Computed values

## monoclinic KAgZn<sub>3</sub>S<sub>2</sub>O<sub>2</sub> (Cm)
LDA results
remark: doubtful: the cell and its end members may not have kept one structure
ΔE<sub>mix</sub> vs. Cm KAgZn<sub>3</sub>O<sub>4</sub> and Cm KAgZn<sub>3</sub>S<sub>4</sub>: 58.52 meV per atom

## monoclinic KAgZn<sub>3</sub>S<sub>3</sub>O (Cm)
SevenNet-0 (machine-learned potential) results
remark: doubtful: the cell and its end members may not have kept one structure
ΔE<sub>mix</sub> vs. Cm KAgZn<sub>3</sub>O<sub>4</sub> and Cm KAgZn<sub>3</sub>S<sub>4</sub>: 20.93 meV per atom